1. breaking of the Al-N bond in a cluster model of AlN, AlF₂(H₂O)-NHAl(OH)₂(H₂O), by HF with H₃O⁺ participation in the aqueous phase, 3 more waters included explicitly, 1 mol dm⁻³ etchant with its components already associated, metal first takes up the new ligand: r2SCAN-D4/SMD//B3LYP-D4 (remark: this method missed its lab check; the change with temperature is unreliable; the metal has fewer neighbors than in many solids, so may react far more easily than its film; the metal may hold too few waters; ωB97M-V's barriers on metals are below measured ones; forms with a further bridge, which can be much lower, were left out) log10 of the per-bond transition state theory rate in s⁻¹ at 80 °C with 1 M preformed etchant complex 5.1
2. the aqueous oxidation of the Si-H bond of Si(SiH3)3-H (a cluster model of silicon) by H2O2, 4 further explicit waters, etchant at 1 mol/L, multistep oxidation: LC-ωPBE-D3(BJ)/SMD//B3LYP-D4 (remark: this method missed its lab check; the change with temperature is unreliable) lg(k/s⁻¹) per bond from Eyring theory at 80 °C and c(etchant) = 1 mol/L -13.1
3. reaction in water in which H₂O₂, acting with NH₃, oxidizes the Si–Ge bond of SiH₃-GeH₃ (a molecular model of SiGe), stepwise oxidation mechanism, with 3 additional explicit waters, etchant as a preformed complex at 1 M: ωB97M-V/C-PCM//B3LYP-D4 (remark: this method missed its lab check; the change with temperature is unreliable; ωB97M-V's barriers for Ge and SiGe are far above those from measured etch rates) log10 of the per-bond transition state theory rate in s⁻¹ at 80 °C with 1 M preformed etchant complex -0.9
4. the aqueous cleavage of the Ge-O bond of GeH2(SiH3)-OH (a cluster model of SiGe) by F⁻, 3 further explicit waters, etchant at 1 mol/L, associative path: LC-ωPBE-D3(BJ)/SMD//B3LYP-D4 (remark: this method missed its lab check; the change with temperature is unreliable; rough, as its top isn't a saddle) lg(k/s⁻¹) per bond from Eyring theory at 80 °C and c(etchant) = 1 mol/L -1.9
5. Si(GeH₃)₃-H + H₂O₂ + NH₃ in water, oxidation at the Si-H bond (cluster model of SiGe), stepwise oxidation mechanism, with 3 additional explicit waters, etchant as a preformed complex at 1 M: ωB97M-V/C-PCM//B3LYP-D4 (remark: this method missed its lab check; the change with temperature is unreliable; probably too high, as this functional overestimates saddles with a long O-O bond) log10 of the per-bond transition state theory rate in s⁻¹ at 80 °C with 1 M preformed etchant complex -7.2
6. the aqueous cleavage of the Si-O bond of Si(OSiH3)(OH)2-OSiH3 (a cluster model of SiO2) by HF2⁻, 4 further explicit waters, etchant at 1 mol/L, associative path: PBE0-D3(BJ)/SMD//B3LYP-D4 (remark: this method missed its lab check; the change with temperature is unreliable) lg(k/s⁻¹) per bond from Eyring theory at 80 °C and c(etchant) = 1 mol/L 4.0
7. hydrolytic Hf–N bond scission by H2O in aqueous solution (oxidised hafnium nitride surface modelled as a HfF₃-NH₂ cluster), microsolvated by 3 additional waters, hydrolysis in pure water: r2SCAN-D4/SMD//B3LYP-D4 (remark: this method missed its lab check; the change with temperature is unreliable; the metal has fewer neighbors than in many solids, so may react far more easily than its film; the metal may hold too few waters; ωB97M-V's barriers on metals are below measured ones) decadic logarithm of the Eyring–Polanyi rate per bond in s⁻¹ at 80 °C in neat water 6.2, decadic logarithm of the Eyring–Polanyi rate per bond in s⁻¹ at 160 °C in neat water 7.4
8. Si(OSiH₃)(OH)₂-OH + OH⁻ Si-O bond-cleavage step in water, on a cluster model of SiO₂, plus 3 explicit H2O, etchant conc. 1 M, proceeding associatively: PBE0-D3(BJ)/SMD//B3LYP-D4 (remark: this method missed its lab check; the change with temperature is unreliable) lg(k/s⁻¹) per bond from Eyring theory at 80 °C and c(etchant) = 1 mol/L 3.5
9. cleavage of the Si–O bond by aqueous H₂F₃⁻ in the Si(OSiH₃)(OH)₂-OH cluster model of SiO₂, plus 3 explicit H2O, etchant conc. 1 M, proceeding associatively: PBE0-D3(BJ)/SMD//B3LYP-D4 (remark: this method missed its lab check; the change with temperature is unreliable) lg(k/s⁻¹) per bond from Eyring theory at 80 °C and c(etchant) = 1 mol/L 3.3
10. cleavage of the Ga–O bond by aqueous HF₂⁻ in the GaCl₂(H₂O)-OGa(OH)₂(H₂O) cluster model of Ga₂O₃, explicit solvation by 3 further H2O, 1 mol dm⁻³ etchant, mechanism in which the metal first coordinates the new ligand: ωB97M-V/C-PCM//B3LYP-D4 (remark: this method missed its lab check; the change with temperature is unreliable; another path, with a much lower barrier, may be taken instead; the metal has fewer neighbors than in many solids, so may react far more easily than its film; the metal may hold too few waters; ωB97M-V's barriers on metals are below measured ones; forms with a further bridge, which can be much lower, were left out) lg(k/s⁻¹) per bond from Eyring theory at 80 °C and c(etchant) = 1 mol/L 6.4
11. Si-Si bond cleavage in SiH(OSiH₃)₂-SiH₃ (a cluster model of the native oxide on silicon) by NH₂O⁻ in aqueous solution, plus 3 explicit H2O, etchant conc. 1 M, proceeding associatively: PBE0-D3(BJ)/SMD//B3LYP-D4 (remark: this method missed its lab check; the change with temperature is unreliable) lg(k/s⁻¹) per bond from Eyring theory at 80 °C and c(etchant) = 1 mol/L 6.4
12. Al-O bond breaking by H2O in the water-solvated AlCl₂(H₂O)-OAl(OH)₂(H₂O) cluster model of Al₂O₃, microsolvated by 3 additional waters, hydrolysis in pure water: r2SCAN-D4/SMD//B3LYP-D4 (remark: this method missed its lab check; the change with temperature is unreliable; the metal has fewer neighbors than in many solids, so may react far more easily than its film; the metal may hold too few waters; ωB97M-V's barriers on metals are below measured ones; forms with a further bridge, which can be much lower, were left out) decadic logarithm of the Eyring–Polanyi rate per bond in s⁻¹ at 80 °C in neat water 5.9, decadic logarithm of the Eyring–Polanyi rate per bond in s⁻¹ at 160 °C in neat water 7.2
13. HF attack on a Sc(OH)₂(H₂O)-OSc(OH)₂(H₂O) cluster representing Sc₂O₃ with Sc–O bond rupture in aqueous medium, explicit solvation by 3 further H2O, 1 mol dm⁻³ etchant, mechanism in which the metal first coordinates the new ligand: r2SCAN-D4/SMD//B3LYP-D4 (remark: this method missed its lab check; the change with temperature is unreliable; the metal has fewer neighbors than in many solids, so may react far more easily than its film; the metal may hold too few waters; ωB97M-V's barriers on metals are below measured ones; forms with a further bridge, which can be much lower, were left out) lg(k/s⁻¹) per bond from Eyring theory at 80 °C and c(etchant) = 1 mol/L 7.6
14. acid hydrolysis of the W–O bond in the WO₃ cluster model WO₂(OH)-OWO₂OH by aqueous H₃O⁺, 1 M etchant, no further explicit water, hydrolysis: LC-ωPBE-D3(BJ)/SMD//B3LYP-D4 (remark: this method missed its lab check; the change with temperature is unreliable; rough, as its top isn't a saddle; the metal has fewer neighbors than in many solids, so may react far more easily than its film; the metal may hold too few waters; with so few waters the barrier may be far off; ωB97M-V's barriers on metals are below measured ones; forms with a further bridge, which can be much lower, were left out) lg(k/s⁻¹) per bond from Eyring theory at 80 °C and c(etchant) = 1 mol/L 7.6, lg(k/s⁻¹) per bond from Eyring theory at 160 °C and c(etchant) = 1 mol/L 8.0
15. Si–Si bond oxidation in Si(OH)₃-SiH₂SiH₃ (Si cluster model) by aqueous HO₂⁻, with 3 extra water molecules treated explicitly, 1 mol L⁻¹ etchant, oxidation via a multistep mechanism: PBE0-D3(BJ)/SMD//B3LYP-D4 (remark: this method missed its lab check; the change with temperature is unreliable) lg(k/s⁻¹) per bond from Eyring theory at 80 °C and c(etchant) = 1 mol/L 6.5
16. wet-etch step in which aqueous F⁻ breaks the Ge-Si bond of the SiGe cluster model GeH₂(SiH₃)-SiH₃, with 4 extra water molecules treated explicitly, 1 mol L⁻¹ etchant, direct pathway involving no adduct: ωB97M-V/C-PCM//B3LYP-D4 (remark: this method missed its lab check; the change with temperature is unreliable; ωB97M-V's barriers for Ge and SiGe are far above those from measured etch rates) lg(k/s⁻¹) per bond from Eyring theory at 80 °C and c(etchant) = 1 mol/L -12.7